{"formula": "a 4-atom Sb cluster on α-cristobalite SiO2(101) with 2.4 OSiMe3 and 2.4 OH per nm²", "case": "lowest form found, unreacted with the surface", "xc": "r2SCAN+rVV10", "remark": "this method missed its lab check; an atom lies within the surface; may include a change of the surface itself; includes the cost of raising sunken adatoms to the surface", "E_b/n relative to isolated adatoms (positive = attractive) [eV]": 2.13}
{"formula": "Co2 cluster adsorbed on Si(111) with 1 ML H (H to top Si atom ratio of 1:1)", "case": "best structure found, including reacted configurations", "xc": "DFT (PBEsol)", "remark": "the same calculation in r2SCAN+rVV10 missed its lab check; an atom lies within the surface; the lowest form lies wholly beneath the top layer; it reacts with the surface, and a lower structure may well be missing", "E_b/n relative to isolated adatoms (positive = attractive) [eV]": 0.22, "E_form per atom (vs. bulk metal) [eV]": 0.97}